Computed values

amorphous indium-zinc oxide (5:1 In:Zn), O atom (bonded to 3 In and 1 Zn; 3.41 Å from the defect) at an O vacancy holding two H (charge 0; as two H on metals; the missing O was bonded to 3 In; nearest metals In at 2.0 Å, In at 2.1 Å, In at 2.2 Å, In at 3.3 Å and Zn at 3.3 Å)
functional: LAK on r2SCAN geometries
remark: such values missed their lab check; a learned potential made the glass
quadrupole coupling C_Q of ¹⁷O: 1.99 MHz

amorphous Ga2O3, O atom (bonded to 4 Ga at 1.88 to 2.25 Å), defect-free, quenched sample 6
functional: LAK on r2SCAN geometries
remark: such values missed their lab check; a learned potential made the glass
quadrupole coupling C_Q of ¹⁷O: 3.29 MHz